Q: What does DFT (r2SCAN) give for indium at the germanium position (In(Ge)) in Sc₂CoAl₄Ge₂ (I4/mmm, no. 139) (1 in 8)?
A: The lattice constant a is 4.031 Å, the lattice constant c is 18.88 Å, the mean distance from the doped site to its 9 nearest neighbours is 2.878 Å and the change in volume per atom is 1.469 %.

Q: What does DFT (r2SCAN) give for Hf₂Co₁₂P₇ (P6̄, no. 174)?
A: The lattice constant a is 8.828 Å and the lattice constant c is 3.526 Å.

Task: estimate the DFT-PBEsol result for a (10-10) film of Pd6Sn2Si (about 12 Å thick (on the ordered crystal's own axes)).
Answer: lattice constant a 3.417 Å, lattice constant b 6.924 Å, mean distance to the nearest neighbour 2.522 Å and height between the outermost atoms 10.17 Å

Q: What does DFT (r2SCAN) give for hafnium at the tantalum position (Hf(Ta)) in Ta₂Nb₂Ru (I4/mmm, no. 139) (1 in 10)?
A: The lattice constant a is 3.219 Å, the lattice constant c is 16.48 Å, the mean distance from the doped site to its 14 nearest neighbours is 3.012 Å and the change in volume per atom is 0.591 %.